{"compound": "NiPd2Fe", "space_group": "P4/mmm", "system": "biaxially strained by +2% in the (001) plane", "method": "HSE03", "DOS near EF (about ±0.2 eV) [states/eV per atom]": 0.526, "spin polarization near EF [%]": -60.58, "highest spin moment of any atom [μ_B]": 3.692}
{"compound": "HfMnCoPt", "space_group": "Pmmm", "method": "PBEsol+SOC", "DOS near EF (about ±0.2 eV) [states/eV per atom]": 0.635, "highest spin moment of any atom [μ_B]": 3.075, "maximum on-site orbital magnetic moment (absolute value) [μ_B]": 0.044}
{"compound": "Zn7Cu", "space_group": "Fmmm", "method": "r²SCAN", "DOS near EF (about ±0.2 eV) [states/eV per atom]": 0.281}
{"compound": "rhenium triboride", "space_group": "R-3m", "method": "GGA-PBEsol", "DOS near EF (about ±0.2 eV) [states/eV per atom]": 0.332}
{"compound": "Ta2TiMoSi4", "space_group": "Pmm2", "system": "+1% uniaxial strain along [010]", "method": "DFT-LDA", "DOS near EF (about ±0.2 eV) [states/eV per atom]": 0.434, "elastic strain energy [meV per atom]": 1.114, "σ (uniaxial, tension positive) [GPa]": 2.236}
{"compound": "L12 Pt3Sn", "space_group": "Pm-3m", "system": "[111] axis strained uniaxially by -1%", "method": "r²SCAN", "DOS near EF (about ±0.2 eV) [states/eV per atom]": 0.287, "mean Fermi velocity ⟨vF⟩ [10⁵ m/s]": 3.181, "elastic strain energy [meV per atom]": 0.988, "σ (uniaxial, tension positive) [GPa]": -1.999}
{"compound": "ZrRu2Sn", "space_group": "Fm-3m", "method": "DFT-LDA", "DOS near EF (about ±0.2 eV) [states/eV per atom]": 0.115, "Voigt–Reuss–Hill shear modulus [GPa]": 113.8, "Hill-averaged Young's modulus [GPa]": 291.8, "C11 [GPa]": 372.9, "C12 [GPa]": 148.8, "C44 [GPa]": 114.9}
{"compound": "Ba2In6Cd", "space_group": "P-3m1", "method": "HSE", "DOS near EF (about ±0.2 eV) [states/eV per atom]": 0.445}